Calculated properties

compound	system	theory	remark	result
the reaction MoOF4* + Al* → MoOF3* + AlF* on Mo(110) precovered with 14.3 Al per nm²	1.12 nm² cell	harmonic transition-state theory on r2SCAN+rVV10//rev-vdW-DF2	the same calculation in rev-vdW-DF2 missed its lab check on clean surfaces' barriers; an adsorbed state may be short-lived; it may split as it lands; the saddle has no imaginary mode on a rigid slab; may be too fast, as any rise to the separated fragments isn't counted	log10 of the forward rate constant in site⁻¹ s⁻¹ at 200 °C and unit coverages 1.9; log10 of the forward rate constant in site⁻¹ s⁻¹ at 300 °C and unit coverages 3.9; log10 of the forward rate constant in site⁻¹ s⁻¹ at 400 °C and unit coverages 5.2
reaction IrCp(CO)2* → Ir(CO)2* + (Cp)* on Ir(211) precovered with 7.7 NH per nm²	1.82 nm² surface supercell	harmonic transition-state theory on r2SCAN+rVV10//rev-vdW-DF2	the same calculation in rev-vdW-DF2 missed its lab check on clean surfaces' barriers; the barrier may be too high, as the path starts above the reactants' lowest state; may be too fast, as any rise to the separated fragments isn't counted	base-10 logarithm of the forward reaction rate constant in s⁻¹ at 200 °C 8.7; base-10 logarithm of the forward reaction rate constant in s⁻¹ at 300 °C 9.6; base-10 logarithm of the forward reaction rate constant in s⁻¹ at 400 °C 10.2; log10 of the unblocked reaction probability per gas-surface encounter at 300 °C (no blocking by the layer) 0.0
the reaction Ru(dmpd)2* + O* → Ru(CH3C(CH)CHC(CH2)CH3)(dmpd)* + OH* on Ru(10-15) precovered with 5.9 O per nm²	1.69 nm² cell, dmpd: 2,4-dimethylpentadienyl	harmonic transition-state theory on optB88-vdW//rev-vdW-DF2	the same calculation in rev-vdW-DF2 missed its lab check on clean surfaces' barriers; the layer rearranges into a higher form than its reference, and a lower one may exist; the search may have missed a lower arrangement of the layer; may be too fast, as any rise to the separated fragments isn't counted	log10 of the forward rate constant in site⁻¹ s⁻¹ at 200 °C and unit coverages -4.4; log10 of the forward rate constant in site⁻¹ s⁻¹ at 300 °C and unit coverages -1.3; log10 of the forward rate constant in site⁻¹ s⁻¹ at 400 °C and unit coverages 0.8
reaction Rh(hfac)(CO)2* → Rh(CO)2* + hfac* on Rh(111) precovered with 11.4 Al per nm²	1.57 nm² cell, hfac: hexafluoroacetylacetonate	harmonic transition-state theory on optB88-vdW//rev-vdW-DF2	the same calculation in rev-vdW-DF2 missed its lab check on clean surfaces' barriers; the surface itself rearranges; it may split as it lands; the layer has a lower arrangement that the search missed; the search may have missed a lower arrangement of the layer; may be too fast, as any rise to the separated fragments isn't counted	base-10 logarithm of the forward reaction rate constant in s⁻¹ at 200 °C 7.2; base-10 logarithm of the forward reaction rate constant in s⁻¹ at 300 °C 8.2; base-10 logarithm of the forward reaction rate constant in s⁻¹ at 400 °C 8.9
the reaction Ni(dmap)2* → Ni(CH3N(CH3)CH2C(CH3)O)(dmap)* + H* on Ni/Si-terminated NiSi(111) precovered with 7.8 Ni per nm²	1.54 nm² cell, dmap: 1-dimethylamino-2-propoxide	harmonic transition-state theory on r2SCAN+rVV10//rev-vdW-DF2	the same calculation in rev-vdW-DF2 missed its lab check on clean surfaces' barriers; the barrier may be too high, as the path starts above the reactants' lowest state; may be too fast, as any rise to the separated fragments isn't counted	base-10 logarithm of the forward reaction rate constant in s⁻¹ at 200 °C 2.2; base-10 logarithm of the forward reaction rate constant in s⁻¹ at 300 °C 4.1; base-10 logarithm of the forward reaction rate constant in s⁻¹ at 400 °C 5.4; log10 of the fraction of gas-phase collisions with the surface that lead to reaction at 300 °C 0.0
the reaction CH3CCHCCH2* → CH3CCHCCH* + H* on Al-terminated Ni2Al3(10-11)	-	harmonic transition-state theory on r2SCAN+rVV10//rev-vdW-DF2	the same calculation in rev-vdW-DF2 missed its lab check on barriers	base-10 logarithm of the forward reaction rate constant in s⁻¹ at 200 °C 2.9; base-10 logarithm of the forward reaction rate constant in s⁻¹ at 300 °C 4.7; base-10 logarithm of the forward reaction rate constant in s⁻¹ at 400 °C 6.1; log10(k_rev/s⁻¹) at 300 °C, per site at unit coverages 2.6
*MoCl2 → *MoCl + *Cl on Mo5Si3(110) (Si-terminated)	-	harmonic transition-state theory on RPBE//rev-vdW-DF2	the barrier may be too low, as DFT didn't follow the whole path	base-10 logarithm of the forward reaction rate constant in s⁻¹ at 200 °C 4.2; base-10 logarithm of the forward reaction rate constant in s⁻¹ at 300 °C 5.9; base-10 logarithm of the forward reaction rate constant in s⁻¹ at 400 °C 7.0; log10(k_rev/s⁻¹) at 300 °C, per site at unit coverages 3.9
the reaction MoO2(HBr)(NH2)Br* → MoO2(NH2)Br* + HBr* on Mo/N-terminated β-Mo2N(001)	-	harmonic transition-state theory on r2SCAN+rVV10//rev-vdW-DF2	the same calculation in rev-vdW-DF2 missed its lab check on barriers; the program warned about an electronic state; no saddle was found on the path	base-10 logarithm of the forward reaction rate constant in s⁻¹ at 200 °C 10.2; base-10 logarithm of the forward reaction rate constant in s⁻¹ at 300 °C 11.0; base-10 logarithm of the forward reaction rate constant in s⁻¹ at 400 °C 11.5; log10(k_rev/s⁻¹) at 300 °C, per site at unit coverages 9.6